crystal  symmetry  system  functional  result
Cu3Ni2  #12  -  MEAM (force field)  compression modulus 161 GPa
Th4CdCu  I422  -  r²SCAN  D_calc 11.07 g/cm³; mean nearest-neighbor separation 3.080 Å; average nearest-neighbor distance around Cu (CN = 10) 3.140 Å; average nearest-neighbor distance around Cd (CN = 10) 3.140 Å
KNa2AsO4  I-42m  Sn substituting for As, 1 in 4  PBEsol  total spin magnetic moment of the cell 1 Bohr magnetons; maximum spin magnetic moment on a single atom 0.166 Bohr magnetons
GaAlO3  R-3  -  PBEsol  formation energy from the elements -2.51 eV/atom